Simulation summary

[HSE06 on r²SCAN+rVV10 geometries] Y- and W-codoped o-Hf₀.₅Zr₀.₅O₂ (Pca2₁), Y at 6.25% and W at 3.12% of the cation sublattice, stress-free, one quasi-random Zr15Hf14Y2WO64 cell (remark: not checked against measurements): theoretical electronic band gap (counting any defect levels) = 4.0 eV
[HSE06 on r²SCAN+rVV10 geometries] bilayer of ZrSSe (Se-Zr-S from the bottom) on SnSe₂ in AbC AcB stacking, sites lettered from the bottom, anions in capitals, strained to a common lattice (remark: not checked against measurements): theoretical electronic band gap = 1.3 eV
[HSE06 on r²SCAN+rVV10 geometries] ZrO₂, tetragonal, S.G. P42/nmc, cation sites 6.25% Sr and 12.5% Nb, stress-free, one quasi-random Zr26Nb4Sr2O64 cell (remark: not checked against measurements; the tetragonal cell is distorted, and is tetragonal only on average): theoretical electronic band gap (counting any defect levels) = 4.8 eV
[HSE06] tetragonal (P42/nmc) HfO₂:N,H with anion-site concentrations of 1.56% N and 1.56% H, stress-free, Hf32O62NH cell (remark: not checked against measurements): theoretical electronic band gap (counting any defect levels) = 5.5 eV